Simulation summary

1. Na2Zn3Al [R-3m]: r2SCAN, with a core hole mean Al 2p3/2 core-level binding energy from core-hole calculations 72.18 eV, range of Al 2p3/2 core-level binding energies across sites 0.00 eV